Calculated properties

clean RuAl(110) slab, C atom (bonded to 2 H and 2 C; C-C 1.50 to 1.52 Å) of intact adsorbed Ru(EtCp)2, θ = 1.00 nm⁻²
functional: RPBE ΔSCF on r2SCAN+rVV10 geometries
remark: not checked against measurements; partly dissociated, with a bond stretched by over 18%; at best metastable, as a reacted form is lower
core-level C 1s binding-energy shift (relative to C bonded to 2 H and 2 C in gaseous Ru(EtCp)2, after adding the adsorbate-free surface's work function): -0.66 eV

H-covered Si(001)-2×1 with rebonded SB steps, reaction H* + H* → H2(g) (recombinative desorption) at two neighbouring rebonded atoms at a step's foot (Si-H and Ge-H), A = 4.73 nm² per surface cell
functional: transition-state theory on RPBE//r2SCAN+rVV10
remark: r2SCAN+rVV10 missed its lab check on barriers
log10 k (k in s⁻¹) at 400 °C: 1.5
log10 k (k in s⁻¹) at 600 °C: 4.4
log10 k (k in s⁻¹) at 800 °C: 6.3
log10 k (k in s⁻¹) at 1000 °C: 7.6